Computed values

Task: estimate the MACE-MPA-0 (machine-learned potential) result for Hf5RhSb2 (I4/mcm).
Answer: E_f -0.55 eV atom⁻¹

Task: estimate the SevenNet-l3i5 (machine-learned potential) result for Pt4Au5 (I4/mmm).
Answer: E_f 0.10 eV atom⁻¹

Q: What does PBEsol give for NaTeAsO5 (P-1)?
A: The E_f is -1.41 eV atom⁻¹.

Q: What does vdW-DF-cx give for Al3Ga2N3As2 (C2) (remark: doubtful: it includes the strain energy of another functional's geometry)?
A: The E_f is -0.69 eV atom⁻¹.

Task: estimate the r2SCAN+D3(BJ)-ATM result for KZrF5 (Immm).
Answer: E_f -3.77 eV atom⁻¹

Q: What does LDA give for ScBi3S6 (R-3)?
A: The E_f is -0.78 eV atom⁻¹.

Q: What does revTPSS give for WAlO4 (C2/m) (remark: doubtful: it includes the strain energy of another functional's geometry)?
A: The E_f is -2.44 eV atom⁻¹.

Q: What does OFR2 give for CdIn4Sn4 (Cm)?
A: The E_f is 0.08 eV atom⁻¹.